DFT results

Q: What does r²SCAN give for cubic CoBe in Pm-3m, cubic?
A: The formation energy from the elements is -0.17 eV atom⁻¹.